At the rev-vdW-DF2 level, tetragonal Y2MgGa2 in P4/mbm, no. 127 shows a magnetic moment per atom of 0.0 μB per atom.
According to r²SCAN, rhombohedral Tl2Sr(SeO4)2 in R-3m, no. 166 has a magnetic moment per atom of 0.0 μB per atom.